Benchmark for LiMnCrF6 (P321)

Density: calculated: r2SCAN+U 3.69 g/cm³ | experiment: 3.64 g/cm³ (trigonal, pycnometry); 3.698 g/cm³ (trigonal, X-ray density)